First-principles data

Task: estimate the GGA-PBEsol result for RuRh2Al3 [P-3m1].
Answer: compression modulus 217 GPa